Simulation summary

the CaCu9Cd2 (100) surface in P4/mbm, no. 127 (film thickness 8.3 Å) was studied in r2SCAN+SOC, where its WF equals 4.4 eV.
Within HSE03, a nanosheet of SiAsS in P-1, no. 2 (1 layer thick) is found to have a conduction band minimum below the vacuum level of 3.6 eV.
Within r2SCAN+D3(BJ)+SOC, the CsSnFBr2 (010) surface in P2_1/m, no. 11 (film thickness 8.7 Å) (remark: doubtful: the cells may differ in a second way, such as a distortion that only some of them made, so their differences needn't come from the stated change) is found to have an IP of 5.8 eV.
Sc4IrBi2 in I4/mcm, no. 140 was studied in PBEsol, where its density of states within about 0.4 eV of the Fermi energy equals 0.700 states/eV per atom, its Voigt–Reuss–Hill shear modulus equals 30.20 GPa, its isotropic Young's modulus in the Voigt–Reuss–Hill (VRH) scheme equals 78.15 GPa, its c11 equals 105.3 GPa, its c12 equals 56.63 GPa and its c13 equals 27.29 GPa.
Neutral antisite S on the Sn sublattice (site 2 of 2) in Ti2Sn3S10 in P-3m1, no. 164 (45-atom host supercell) was studied in HSE06+D3(BJ), where its computed widest DOS gap near the Fermi level EF equals 1.144 eV and its computed highest occupied to lowest unoccupied eigenvalue gap equals 1.144 eV.
Within PBEsol, the Ti3FeN (110) surface in Cmcm, no. 63 (film thickness 11.4 Å) is found to have a WF of 3.2 eV.
WCr2 in P63/mmc was studied in r2SCAN+rVV10, where its density of states within about 0.4 eV of the Fermi energy equals 1.211 states/eV per atom.
the Sr4PbSe5 (100) surface in I4/m, no. 87 (film thickness 9.8 Å) was studied in HSE06, where its surface energy per unit area equals 0.5 J/m².
Within HSE06, the (11-20) surface of Nb4AlSiC2 in P-6m2 (6.3 Å film) is found to have a WF of 3.8 eV.
Ta substituting for Nb (6-fold site) in LuAlNb2O8 in P1, no. 1 (on 1 of 6 sublattice sites) was studied in DD-PBE0, where its computed widest DOS gap near the Fermi level EF equals 5.685 eV and its computed highest occupied to lowest unoccupied eigenvalue gap equals 5.685 eV.
Within r2SCAN+rVV10, C substituting for N (site 2 of 4) in Ga6AlN7 in I-4m2 (7.14% C) (remark: doubtful: the moment doesn't fit the electron count, so bands are partly filled on this k-mesh) is found to have a computed widest DOS gap near the Fermi level EF of 1.872 eV and a computed highest occupied to lowest unoccupied eigenvalue gap of 0.000 eV.
the Ba2PtAuAl4 (010) surface in Amm2, no. 38 (film thickness 8.5 Å) was studied in PBEsol, where its WF equals 3.7 eV.
Within HISS, the LaRhNiGa2 (100) surface in P4/nmm, no. 129 (film thickness 4.3 Å) (remark: doubtful) is found to have a density of states within about 0.2 eV of the Fermi energy of 0.302 states/eV per atom.
Within r2SCAN+SOC, neutral antisite Al on the Cu sublattice in Pt4Cu2Al9 in P-1, no. 2 (30-atom cell, chemical potentials of the pure elements) (remark: doubtful: it includes the strain energy of another functional's geometry) is found to have an energy of formation of 1.3 eV.
Within r2SCAN+SOC, Ag substituting for Zn (next to 3 In and 6 Sc) in ScZnIn in P31m (1 in 9) (remark: doubtful: it includes the strain energy of another functional's geometry) is found to have a substitution energy of 0.1 eV.
Within r2SCAN, the ordered Ba0.2Ca0.8Te (110) surface in C2/m, no. 12 (film thickness 8.6 Å) is found to have a conduction band minimum below the vacuum level of 2.7 eV.